Simulation summary

Ba3Ti4Nb4O21 (C2/c, monoclinic) by r2SCAN → electron density-of-states effective mass 0.80 m₀, effective conduction band density of states (300 K) 1.8e+19 cm⁻³, spacing of the two lowest CBs 0.39 eV, effective hole mass 4.3 m₀, hole density-of-states effective mass 4.2 m₀, hole effective density of states (Nv) at 300 K 2.2e+20 cm⁻³
Mg2MnF6 (P-31m) by r2SCAN+U → electron density-of-states effective mass 0.55 m₀, effective conduction band density of states (300 K) 1e+19 cm⁻³, energy of the next same-spin conduction band above the lowest conduction band 1.05 eV, energy separation to the next valence band of the same spin 0.00 eV